| formula | symmetry | case | functional | remark | result |
|---|---|---|---|---|---|
| NbTaSi$_{2}$P$_{2}$ | P4mm, #99 | neutral Si vacancy (V$_{\mathrm{Si}}$), simulation box of 24 atoms | DFT (PBEsol) | - | mean density of states in a window of roughly ±0.4 eV centred on E$_{F}$ 0.337 states/eV per atom |
| Sr$_{4}$Ba$_{5}$ | I4/mmm, #139 | neutral Ba vacancy (V$_{\mathrm{Ba}}$) (next to 8 Ba), simulation box of 27 atoms | DFT (PBEsol) | - | mean density of states in a window of roughly ±0.4 eV centred on E$_{F}$ 1.492 states/eV per atom |
| Al$_{2}$CuCo$_{3}$ | P4mm, #99 | (110) surface plane, t$_{film}$ = 5.9 Å | DFT (PBEsol) | - | net magnetic moment μ 0.58 Bohr magnetons per atom |
| OsBeSi | I4mm, #107 | (100) surface plane, t$_{film}$ = 8.9 Å | TPSS | - | work function Φ 4.49 eV |
| manganese distannide | I4/mcm, #140 | Be-for-Sn substitution (Be$_{\mathrm{Sn}}$), 1 out of 16 | DFT (PBEsol) | doubtful | substitutional energy 1.27 eV |
| AlMoNb$_{2}$C$_{2}$ | P3m1, #156 | neutral Al vacancy (V$_{\mathrm{Al}}$) (next to 6 Al and 6 Nb), simulation box of 48 atoms | r2SCAN+SOC | - | mean density of states in a window of roughly ±0.4 eV centred on E$_{F}$ 0.426 states/eV per atom |
| CuCdHgAlS4 | I-4 | - | HSE06 hybrid DFT | - | elastic stiffness c44 35.77 GPa; CuHg$_{2}$AlS$_{4}$–CuCd$_{2}$AlS$_{4}$ mixing energy (I$\bar{4}$ endmembers as reference) -0.395 meV atom⁻¹; Poisson's ratio (Voigt–Reuss–Hill average) 0.300; longitudinal wave speed c$_{L}$ in a polycrystal 4.133 km/s; speed of sound (shear waves, polycrystal) 2.208 km/s; elastic-constant Debye temperature T$_{D}$ 262.8 K |
| IrNi3B2 | C2/m | - | r2SCAN+rVV10 | - | mean density of states in a window of roughly ±0.4 eV centred on E$_{F}$ 0.542 states/eV per atom |
| NiCuIr$_{2}$ | Pmm2, #25 | - | DFT (PBEsol) | - | mean density of states in a window of roughly ±0.4 eV centred on E$_{F}$ 1.137 states/eV per atom; IrNi–IrCu mixing energy (Pmmn endmembers as reference) 10.65 meV atom⁻¹ |
| AuBS$_{2}$ | P2$_{1}$, #4 | - | r2SCAN meta-GGA | - | bulk modulus K 55 GPa |
| Li$_{2}$KCs$_{3}$Sb$_{2}$ | Pm, #6 | - | r2SCANh | - | theoretical bandgap energy 1.67 eV |
| NbSe$_{2}$ICl | P$\bar{1}$, #2 | - | r2SCAN+rVV10 | - | theoretical largest energy gap near the Fermi level 1.156 eV; theoretical ε(lowest unoccupied) − ε(highest occupied) 1.156 eV |
| Ta$_{2}$CN | P$\bar{6}$m2, #187 | - | HSE06 hybrid DFT | - | mean density of states in a window of roughly ±0.2 eV centred on E$_{F}$ 0.419 states/eV per atom |
| Al$_{4}$Ga$_{2}$As$_{3}$Sb$_{3}$ | Pm, #6 | neutral Al-on-As antisite (Al$_{\mathrm{As}}$) (site 1 of 3), 24-atom cell, chemical potentials of the pure elements | DFT (PBEsol) | doubtful | formation energy E$_{f}$ 2.11 eV |
| PbF$_{3}$ | Fm$\bar{3}$m, #225 | - | HSEsol | - | theoretical bandgap energy 3.33 eV |
| GaPtU | P$\bar{6}$2m, #189 | Si-for-Ga substitution (Si$_{\mathrm{Ga}}$), Si doping level: 11.1% | DFT (PBEsol) | - | mean density of states in a window of roughly ±0.4 eV centred on E$_{F}$ 1.806 states/eV per atom; near-E$_{F}$ spin polarization 68.45 %; net spin magnetization integrated over the cell 18.51 Bohr magnetons; max. atomic spin moment m$_{s}$ 1.825 Bohr magnetons |
| GaCoFeTi | F$\bar{4}$3m, #216 | (110) surface plane, t$_{film}$ = 8.1 Å | r2SCAN meta-GGA | doubtful | work function Φ 4.57 eV |
| NiCoRhIr | R3m, #160 | (11$\bar{2}$0) surface plane, t$_{film}$ = 6.6 Å | r2SCAN meta-GGA | doubtful | work function Φ 4.49 eV |
| ZnSc$_{4}$ | I4/mmm, #139 | Ga-for-Zn substitution (Ga$_{\mathrm{Zn}}$), 1 out of 5 | HSE06 hybrid DFT | - | substitutional energy -0.68 eV |
| Cu$_{4}$Pd$_{5}$W | P4/mmm, #123 | neutral W-on-Cu antisite (W$_{\mathrm{Cu}}$) (site 1 of 2), 40-atom cell, chemical potentials of the pure elements | DFT (PBEsol) | - | formation energy E$_{f}$ 0.62 eV |
| La2Ir4CuP3 | P-4m2 | As substituting for P (5-fold site), 1 in 9 | r2SCAN meta-GGA | - | cell length a 4.156 Å; length of lattice vector c 9.914 Å; mean distance between the dopant and its 5 nearest neighbours 2.543 Å; relative change in volume per atom 0.888 % |
| Ta3Nb5 | P4/mmm | (110) surface, 9.3 Å film | r2SCAN+D3(BJ)-ATM | doubtful: it includes the strain energy of another functional's geometry | surface energy γ 2.58 J/m2 |
| Nb$_{3}$TiC$_{2}$N$_{2}$ | I4/mmm, #139 | neutral N self-interstitial (N$_{\mathrm{i}}$), 32-atom cell, chemical potentials of the pure elements | r2SCAN meta-GGA | - | formation energy E$_{f}$ 3.32 eV |
| Ni$_{4}$AuZr | F$\bar{4}$3m, #216 | - | PBEsol+DMFT | - | highest long-lived on-site d-electron moment in the paramagnetic (PM) phase 0.111 Bohr magnetons; largest instantaneous d-shell magnetic moment 1.014 Bohr magnetons; quasiparticle mass enhancement 1.573 |
| BiSnBa$_{2}$O$_{6}$ | Fm$\bar{3}$m, #225 | Pb-for-Bi substitution (Pb$_{\mathrm{Bi}}$), 1 out of 4 | DFT-LDA | doubtful: it includes the strain energy of another functional's geometry | substitutional energy 0.24 eV |
| CrB-type tantalum monoboride | - | Hf-for-Ta substitution (Hf$_{\mathrm{Ta}}$), 1 out of 14 | DFT (PBEsol) | - | substitutional energy 0.04 eV |
| imiterite (HgAg$_{2}$S$_{2}$) | P2$_{1}$/c, #14 | (100) surface plane, t$_{film}$ = 11.6 Å | TASK | - | ionisation energy 5.62 eV |
| PtAs | P6$_{3}$/mmc, #194 | (10$\bar{1}$0) surface plane, t$_{film}$ = 10.1 Å | HISS | - | work function Φ 5.08 eV |
| Y2Pt2Bi | P4/mbm | - | r2SCAN meta-GGA | - | heat of formation -1.18 eV/atom |
| ReSrBa$_{2}$O$_{6}$ | R$\bar{3}$, #148 | neutral Ba vacancy (V$_{\mathrm{Ba}}$), simulation box of 30 atoms | r2SCAN meta-GGA | - | net spin magnetization integrated over the cell 0.933 Bohr magnetons; max. atomic spin moment m$_{s}$ 0.293 Bohr magnetons |
| Ba2Bi | I4/mmm | - | DFT (PBEsol) | - | mean density of states in a window of roughly ±0.4 eV centred on E$_{F}$ 0.710 states/eV per atom |
| MnCoFePt5Pd2Ni2 | Pm | - | MACE-MPA-0 (machine-learned potential) | - | speed of sound (shear waves, polycrystal) 2.280 km/s; elastic-constant Debye temperature T$_{D}$ 314.7 K |